Simulation summary

polar orthorhombic hafnium oxide [Pca21], Sc(Hf)–Si(Hf) complex / HSE06 (remark: the host may rearrange around Sc_Hf–Si_Hf(+2); the host may rearrange around Sc_Hf(+1)) / binding energy (positive if they attract) (Fermi level at the host's own trapped hole's level): 0.24 eV
α-quartz SiO2 [P3221], Zr on Si's site next to interstitial Cu / r2SCAN (remark: the host may rearrange around Zr_Si–Cu_i(-1); the host may rearrange around Cu_i(-1)) / binding energy (positive if they attract) (Zr_Si(0) + Cu_i(-1) → Zr_Si–Cu_i(-1)): 0.99 eV
monoclinic zirconia, Al(Zr)–Sr(Zr) complex / HSE06 / binding energy (positive if they attract) (Fermi level at mid-gap): 0.24 eV / binding energy (positive if they attract) (Fermi level at the conduction band's bottom): 0.24 eV
4H-silicon carbide, N(C)–P(Si) complex / HSE06 / binding energy (positive if they attract) (Fermi level at the valence band's top): -1.11 eV / binding energy (positive if they attract) (Fermi level at mid-gap): -1.11 eV / binding energy (positive if they attract) (Fermi level at the conduction band's bottom): 1.12 eV / binding energy (positive if they attract) (between neutral defects): 1.12 eV